cubic pyrochlore Re2Cd2O7 by MS2 -> spin moment of Re 0.74 μB